Within r2SCAN+rVV10, one K atom on free-standing monolayer 1H-WS2 with one S vacancy in the upper face (where it lands from above) is found to have a nearest-neighbor K–S distance of 3.40 angstrom.